DFT results

At the r²SCAN-D4//ωB97X-D3(BJ) level, the gas-phase dissociation Pt(CO)2(NMe3) → Pt(CO)(NMe3) + CO (remark: not checked against measurements) shows a ΔE_diss(0 K) of 0.94 eV. At the optB88-vdW//rev-vdW-DF2 level, SiH4 on the Si-terminated tetragonal WSi2(112) surface at an initial W coverage of 18.5 atoms/nm² (A = 1.24 nm²) (remark: the same calculation in rev-vdW-DF2 missed its lab check on clean surfaces; an adsorbed state may be short-lived; it may split as it lands; the layer is metastable) shows an adsorbate binding energy (negative = attractive) of -2.67 eV. At the RPBE-D3//r²SCAN+rVV10 level, NF3 adsorbed on fluorinated rutile SnO2(110) with 4.7 terminal and 4.7 bridging F per nm² (molecularly adsorbed at 0.78 per nm²) (remark: not checked against measurements; depends on the slab's thickness) shows an electronic adsorption energy ΔE_ads, exothermic negative of -0.10 eV. At the harmonic transition-state theory on RPBE//rev-vdW-DF2 level, the reaction Ni(cyclo[C(CHCH3)CHCHCHCH])(EtCp)* → Ni(EtCp)* + cyclo[C(CHCH3)CHCHCHCH]* on Ni(111) (remark: an adsorbate's ring lies on the surface, and has nearly left its metal) shows a 200 °C forward rate constant, log10(k/s⁻¹) of 11.9, a 300 °C forward rate constant, log10(k/s⁻¹) of 12.1 and a 400 °C forward rate constant, log10(k/s⁻¹) of 12.3.